DFT results

harmonic transition-state theory on r²SCAN+rVV10//rev-vdW-DF2 run on dissociation of adsorbed MoF5 into adsorbed MoF4 and F on O-precovered Mo(110) (10.7 O atoms per nm²), supercell area of 1.12 nm² (remark: the same calculation in rev-vdW-DF2 missed its lab check on clean surfaces' barriers; the layer has a lower arrangement that the search missed; the barrier may be too high, as the path starts above the reactants' lowest state; the layer rearranges into a higher form than its reference, and a lower one may exist; may be too fast, as any rise to the separated fragments isn't counted) finished: log10 γ (reaction probability per gas-phase collision with the surface, no blocking by the layer, 300 °C) = 0.0
LAK + Landauer transport run on Cu solute at the fcc Rh Σ3 (112)[1-10] STGB, taking the place of rhodium atoms, 5.65 solute atoms per square nanometre (remark: the same calculation in r2SCAN missed its lab check on pure metals' clean boundaries; may not be converged) finished: ΔγGB (specific resistance change from the clean GB) = 0.093 fΩ m², RA = 0.440 fΩ m², mean electron reflectivity = 50.7 %, Landauer–Büttiker conductance per unit area = 1.151 ×10¹⁵ S/m²
r2SCAN run on anatase TiO2, Co atom occupying a Ti lattice site (CoTi), overall spin moment 3 μB when the defect charge is +2, 2 μB when it is +1, metastable arrangement when it is +1 (remark: the same atoms are lower as another defect; the spin is unsure) finished: ΔQ (+2/+1) = 2.60 amu^½ Å, maximum displacement of any atom between the q = +2 and q = +1 geometries = 0.22 angstrom
ωB97M-V/SMD//B3LYP-D4 with no outer waters run on [Ni(CH2N5)2(OH)(H2O)3]⁻ in aqueous solution, octahedral, triplet, ligand bound by 2 ring N; ligand, in any protonation state: 5-aminotetrazolate (remark: a species may have a lower form) finished: Wiberg bond order of the Ni–N(ring) bond = 0.23, Wiberg index for the nickel–hydroxide bond = 0.23, lowest Wiberg index between nickel and an aqua ligand = 0.11, highest WBI among the Ni–H2O bonds = 0.15